Simulation summary

Ca8Ir2Au in Cm / r²SCAN / quadrupole coupling size (Au) 137 MHz / highest NQR line (Au) 78.9 MHz
Zr4MnPd3 intermetallic in P4/mmm, No. 123 / r2SCAN with spin–orbit coupling / orbital moments (spins along c, Mn) -0.002 μB / orbital moments (spins along a, Mn) 0.003 μB
strontium zinc iridium oxide Sr3ZnIrO6 in C2/c, No. 15 / r²SCAN / quadrupole coupling size (Ir) 437 MHz / highest NQR line (Ir) 229 MHz
platinum silicide Pt2Si3 in P63/mmc, No. 194, neutral Pt monovacancy, Pt-rich chemical potentials / r²SCAN (remark: ends as Si on Pt's site beside a vacancy of Si) / change of net moment 0.0 μB
barium platinum rhodium nitride Ba2PtRhN2 in Pmmm, No. 47 / r²SCAN / lowest plasmon 20.96 eV / width of hyperbolic range 1.29 eV
nickel titanium vanadium sulfide NiTiVS4 in Imma, No. 74 / r2SCAN with spin–orbit coupling / magnetic anisotropy constant 0.12 MJ/m³ / magnetic anisotropy energy 0.045 meV per magnetic atom
Pd2PtZn6 intermetallic in C2/c, No. 15 / r²SCAN / field gradient Vzz (Pt) -3.34 ×10²¹ V/m² / field gradient's asymmetry (Pt) 0.34
Ti2IrAu2 in Cmmm, 193Ir Mössbauer spectrum / r²SCAN / quadrupole splitting (Ir) -0.31 mm/s / field gradient Vzz (Ir) -2.03 ×10²¹ V/m² / field gradient's asymmetry (Ir) 0.12
orthorhombic MnFeP in Pnma, No. 62 / r2SCAN with spin–orbit coupling / orbital moments (spins along c, Mn) 0.015 μB / orbital moments (spins along a, Mn) 0.020 μB / orbital moments (spins along a, Fe) 0.018 μB
Al5P3S3 in Pmm2, No. 25 / r2SCAN with spin–orbit coupling / undoped Seebeck coefficient (900 K) -669 μV/K
La6IrSe3S2 in C2/m, 193Ir Mössbauer spectrum / r2SCAN+rVV10 / quadrupole splitting (Ir) -3.77 mm/s / field gradient Vzz (Ir) -22.6 ×10²¹ V/m² / field gradient's asymmetry (Ir) 0.70
anatase TiO2, Fe at an interstitial site / r2SCAN with HSE06 band edges (remark: further charges may be stable) / transition level below conduction band (+3/+2) 0.98 eV / transition level below conduction band (+2/+1) 0.46 eV
FeIr intermetallic in C2/m, No. 12, 193Ir Mössbauer spectrum / r²SCAN / quadrupole splitting (Ir) -0.78 mm/s / field gradient Vzz (Ir) -5.04 ×10²¹ V/m² / field gradient's asymmetry (Ir) 0.08
C15H9Cl2NO3 in P-1, No. 2 / r2SCAN+rVV10 shifted to the HSE06 gap / Abbe number 7.0
nickel chromium selenide Ni3CrSe4 in P-43m, No. 215 / r2SCAN with spin–orbit coupling / orbital moments (spins along c, Cr) 0.020 μB / orbital moments (spins along c, Se) 0.004 μB / orbital moments (spins along a, Cr) 0.008 μB / orbital moments (spins along a, Se) 0.004 μB
AgNi2AuO4 in P-6m2 / r2SCAN+U / field gradient Vzz (Au) -26.3 ×10²¹ V/m² / field gradient's asymmetry (Au) 0.00 / quadrupole coupling size (Au) 348 MHz / highest NQR line (Au) 174 MHz